DFT results

CrSb3S8 in R-3m, nanosheet, 2 layers / r2SCAN / net magnetic moment μ: 0.14 Bohr magnetons per atom
L12 CrNi3 in Pm-3m, manganese dopant on a chromium site (Mn(Cr)), 1 in 8 / r2SCAN / a-axis lattice constant: 3.525 Å / average distance from the impurity site to the 12 nearest atoms: 2.510 Å / relative variation of the volume per atom: -0.076 %
Co5NiAl6 in Immm / HSE06 / average DOS within approximately ±0.4 eV of the Fermi level: 0.304 states/eV per atom / DOS spin polarization near E_F: -5.69 % / largest local spin magnetic moment μ_spin: 1.145 μB
CaMgGa2Al in I-4m2, (100) surface, 8.5 Å film / HSE06 (remark: doubtful) / average DOS within approximately ±0.2 eV of the Fermi level: 0.298 states/eV per atom
TiTaNb2Co12 in R3m, neutral titanium antisite on the cobalt site (Ti(Co)) (next to 8 Co, 3 Nb and 1 Ti), 48-atom cell / SG4 / average DOS within approximately ±0.4 eV of the Fermi level: 1.129 states/eV per atom
HfTiN in P3m1 / PET-OMat-S (machine-learned potential) / C44: 52.77 GPa / Poisson's ratio ν_H in the Hill approximation: 0.292 / longitudinal sound velocity v_l (polycrystalline): 5.290 km s⁻¹ / v_t (polycrystal): 2.869 km s⁻¹ / Debye temperature from elastic wave velocities: 394.7 K
LiCdTi2Al2Ga2 in Fmm2 / r2SCAN-L (remark: doubtful: it includes the strain energy of another functional's geometry) / heat of formation: -0.28 eV atom⁻¹
2H-WTe2 in P6_3/mmc, nanosheet, 3 layers / HSE06 / computed band gap E_g: 1.38 eV; vs observed: WTe2 (1T'): band gap = 0.06 eV (monolayer, film, epitaxial, approximate, spin-orbit gap, STS and ARPES)
Mg3HfTi2N6 in C2/m / rSCAN / computed maximum bandgap in the neighbourhood of the Fermi energy: 0.879 eV / computed energy separation between the highest filled and lowest empty states: 0.879 eV
CrPt5 in Cmmm / HISS / computed band gap E_g: 0.00 eV
Ti2ZrMoSe8 in C2/m / r2SCAN / net magnetic moment μ: 0.18 Bohr magnetons per atom
Rb2BaO2 in C2/m, fluorine dopant on an oxygen site (F(O)), 1 in 14 / PBEsol / a-axis lattice constant: 6.870 Å / b lattice parameter: 3.965 Å / c: 11.62 Å / average distance from the impurity site to the 6 nearest atoms: 2.828 Å / relative variation of the volume per atom: 12.41 %